## (100)-oriented orthorhombic BaGeO₃ surface, 9.1 Å thick
r²SCAN results
electron affinity: 1.36 eV

## CaZrIr₄Si₄ [P4/mmm, tetragonal], point defect Pd_Ir, on 1 of 12 sublattice sites
PBEsol+DMFT results
maximum long-time d-shell magnetic moment in the paramagnetic phase: 0.031 μ_B
largest instantaneous d-shell moment m_inst: 0.755 μ_B

## (100)-oriented Sr₃AsSb surface [Pmmn, orthorhombic], 4.7 Å thick
HSEsol results
calculated VBM–CBM gap: 0.49 eV

## MgHg₃S₃Se [R3m, rhombohedral], point defect V_Mg⁰, 32-atom supercell, referenced to the pure elements
SevenNet-l3i5 (machine-learned potential) results
defect formation enthalpy ΔHf: 4.05 eV

## PbBrI [R-3m], neutral Pb interstitial, 24-atom cell
DD-RSH-CAM results
remark: doubtful
calculated largest gap near EF: 1.615 eV

## Ti₂Co₃Al [Cmmm, orthorhombic]
EAM (force field) results
remark: without LO-TO splitting
ω_max(Γ): 308 1/cm

## Zr₃Ti₃Ge₂Si [P31m, trigonal], point defect Sb_Ge, on 1 of 12 sublattice sites
r²SCAN results
average DOS within approximately ±0.4 eV of the Fermi level: 0.627 states/eV per atom

## TiCoSi [P-62m, hexagonal]
r²SCAN results
remark: doubtful: two programs disagree under PBEsol
extinction coefficient at 589 nm: 3.422